orthorhombic Cu12Sn3Sb (Pmm2), +1.5% biaxial strain in the (001) plane | PBE (remark: doubtful) | energy relative to the unstrained cell: 2.992 meV/atom